Calculations on CaCo3Cu5 [#156] with r2SCAN yield a formation energy of -0.04 eV/atom. Calculations on Li7Mn9Rh7O32 [#160] (element: Li) with r2SCAN+U yield a calculated band gap with all the Li removed of 0.00 eV. Calculations on Y2PtSe5 [#11] with r2SCAN+rVV10 yield a density of 7.00 g/cm³, an energy above competing phases of 104 meV/atom and a cohesive energy of 4.97 eV/atom. Calculations on Co2NiSi [I-4m2] with r2SCAN yield a largest atomic moment of 1.54 μB, a magnetisation of 0.75 T, a size of the spin polarisation at Fermi level of 35 % and a lead of parallel spins over the best other order of 21 meV per magnetic atom. Calculations on tetragonal CoSe [#129] (double counting: fixed, bands: r2scan, kelvin: 600) with r2SCAN+DMFT at 600 K with a fixed double counting yield a magnetic ions' share of the states at the poorer edge of the gap by DMFT, taken as 0 if there is no gap or a wide band sets it of 0.00 %. With r2SCAN+U+rVV10, we obtain for Tl3MnO4 [#173] a formation energy of -1.11 eV/atom. Calculations on a (001)-oriented KCo2N2 surface [#140] (no spin) with PBEsol yield a work function of 1.62 eV. With PBEsol, we obtain for K5Sr3Nb4Mo4O24 [C2] a shear modulus of 111 GPa and a Young's modulus of 280 GPa. With r2SCAN+U, we obtain for CdInTiF6 [P1] a density of 3.80 g/cm³. With r2SCAN, we obtain for Mg2Ti3 [Cmcm] a formation energy of 0.03 eV/atom. With r2SCAN+rVV10, we obtain for TiAuP [#11] (no spin) a density of 9.46 g/cm³, a cohesive energy of 4.94 eV/atom and a states at Fermi level of 0.39 per eV per atom. Calculations on Co4NiIr5 [Amm2] with r2SCAN yield a density of 16.20 g/cm³, an energy above competing phases of 14 meV/atom, a cohesive energy of 5.91 eV/atom and a states at Fermi level of 0.67 per eV per atom.